{"formula": "palladium (111) surface with adsorbed O from an O2 exposure of 30 × 10⁻⁶ Torr·s at 400 K", "xc": "BEEF-vdW (VASP)", "adsorption energy of the last O atoms [eV]": -1.22, "mean O adsorption energy [eV]": -1.24}